La2AgBi (P4/mmm), neutral La interstitial, 32-atom cell, from the pure elements
functional: OFR2
remark: doubtful: it includes the strain energy of another functional's geometry
formation energy: 1.44 eV

Cu3Au-type MgPt3, neutral missing Mg atom, 32-atom supercell, Pt-rich conditions
functional: mBEEF
remark: doubtful: it includes the strain energy of another functional's geometry
formation energy: 1.00 eV

CN2VZr2(0 1 0) slab (Imm2), 6.7 Å thick film
functional: r2SCAN
density of states within about 0.2 eV of the Fermi level: 0.221 states/eV per atom
spin polarisation near the Fermi level: -14.15 %
largest spin moment on one atom: 1.507 μB

Ag2GeMgO4 (I-4)
functional: LDA
remark: doubtful: it includes the strain energy of another functional's geometry
formation energy: -1.46 eV per atom

Al4Cu2Fe (I4/mmm), substitutional Si impurity at the Al site, 1/20 substitution
functional: rev-vdW-DF2
density of states within about 0.4 eV of the Fermi level: 0.451 states/eV per atom

HgPbO3 (R-3), (11-20) surface, 8.7 Å film
functional: HSE06
electron affinity: 6.26 eV

ordered PtSe0.25S1.75 (Pm)
functional: rev-vdW-DF2
volume: 19.3 Å³ per atom

BrClCuO2Sr2(1 0 0) slab (I4mm), 3.9 Å thick film
functional: HSE06
computed band gap: 0.00 eV

Bi2Hf3P2Ti (P3m1)
functional: LDA
computed band gap: 0.00 eV

Mg2MnSe3 (Cm), neutral Se vacancy (next to 2 Mg and 2 Mn), 30-atom cell, from the pure elements
functional: r2SCAN
remark: not the ground state
formation energy: 4.45 eV

MgMnBi2S4Br2 (C2/m)
functional: PBEsol+DMFT
remark: not the ground state
largest lasting moment of a d shell in the paramagnet: 4.806 μB
largest instantaneous moment of a d shell: 4.826 μB

CrF8Sc2(1 1 0) slab (C2/m), 15.3 Å thick film
functional: r2SCAN
magnetic moment: 0.36 μB per atom

AuHfIn(1 1 0) slab (I4/mmm), 4.8 Å thick film
functional: PET-OMat-S (machine-learned potential)
surface energy: 1.00 J/m²

TiMoAl2 (Imm2)
functional: PBEsol
lowest optical phonon at the zone centre (negative if imaginary): 147.8 cm⁻¹

MgPt4ScSi2 (Amm2)
functional: r²SCAN+SOC
density of states within about 0.4 eV of the Fermi level: 0.287 states/eV per atom

Al5CuRh6 (Cmmm)
functional: PBEsol
formation energy: -0.94 eV per atom